Simulation summary

At the DFT-r2SCAN level, an O atom (bonded to 1 In and 3 Zn; 3.29 Å from the defect) at an O vacancy holding one H (charge +1; as H on metal; the missing O was bonded to 1 In, 1 Ga and 2 Zn; nearest metals Zn at 1.8 Å, Zn at 1.9 Å, In at 2.2 Å, Ga at 2.3 Å and Zn at 3.4 Å) in amorphous In-Ga-Zn-O (In:Ga:Zn = 2:1:3) (remark: not checked against measurements; a learned potential made the glass; without the cell's charged background, about 0.2 eV higher per unit of positive charge; with the core hole its sign may differ) shows an initial-state ΔBE(O 1s) vs. the O mean in the defect-free film of 0.00 eV and an initial-state ΔBE(O 1s) vs. the same atom without the defect of 0.12 eV.